| formula | symmetry | system | theory | result |
|---|---|---|---|---|
| NaZn2InTe4 | I-42m | - | r²SCAN | κL along the highest-κ direction at room temperature (r2SCAN, BTE) 2.21 W/mK |
| Ag2Ga2SeS3 | C2 | - | r²SCAN | κL along the highest-κ direction at room temperature (r2SCAN, BTE) 0.86 W/mK |
| defect chalcopyrite cadmium gallium telluride | I-4 | - | r2SCAN+rVV10 | κL along the highest-κ direction at room temperature (r2SCAN, BTE) 3.84 W/mK |
| ordered Ga0.875Al0.125Sb | F-43m | - | r2SCAN+rVV10 | κL along the highest-κ direction at room temperature (r2SCAN, BTE) 35.47 W/mK |
| aluminum arsenite | Pnma | temperature: 300 | r2SCAN+rVV10 | κL along the highest-κ direction at room temperature (r2SCAN, BTE) 6.94 W/mK; directionally averaged lattice thermal conductivity κl at room temperature for a monoisotopic composition (Peierls–Boltzmann equation, r2SCAN) 6.69 W/mK; four-phonon contribution to the total scattering rate of heat-carrying phonons at room temperature (BTE, r2SCAN) 4.7 %; phonon MFP at 50% of cumulative κL at room temperature from the Boltzmann transport equation with r2SCAN 31.9 nm; lattice thermal conductivity κa at room temperature from r2SCAN BTE calculations 6.82 W/mK; κ_lat,b (300 K, BTE, r2SCAN) 6.94 W/mK |
| SrWN3 | P1 | - | r2SCAN+rVV10 | κL along the highest-κ direction at room temperature (r2SCAN, BTE) 9.87 W/mK |
| CuMg2GaS4 | Pmn21 | temperature: 300 | r²SCAN | κL along the highest-κ direction at room temperature (r2SCAN, BTE) 5.83 W/mK; directionally averaged lattice thermal conductivity κl at room temperature for a monoisotopic composition (Peierls–Boltzmann equation, r2SCAN) 5.60 W/mK; four-phonon contribution to the total scattering rate of heat-carrying phonons at room temperature (BTE, r2SCAN) 12.0 %; phonon MFP at 50% of cumulative κL at room temperature from the Boltzmann transport equation with r2SCAN 110.8 nm; lattice thermal conductivity κa at room temperature from r2SCAN BTE calculations 5.78 W/mK; κ_lat,b (300 K, BTE, r2SCAN) 5.06 W/mK |
| Ba3Ga3TaSi2O14 | P321 | - | r²SCAN | κL along the highest-κ direction at room temperature (r2SCAN, BTE) 4.00 W/mK |